First-principles data

ZrPCl (P3m1, No. 156), O replacing Cl, under +2.4% of biaxial strain in the (0001) plane, 1 in 9 by r2SCAN -> largest atomic spin magnetic moment 0.103 μ_B